We ran r2SCAN+rVV10 on a surface Ir atom (bonded to H and 9 Ir; 0.1 Å above the adsorbate-free surface's top heavy atom) beside reacted Ru(EtCp)2 (split into C14H17Ru (on Ir) and H (on Ir)) on adsorbate-free Ir(111) (adsorbed at an areal density of 0.98/nm²) (remark: other products may be lower) and found that its Ir–H bond length is 1.59 Å, its minimum Ir–Ir bond length is 2.68 Å and its longest Ir–Ir bond length is 2.75 Å.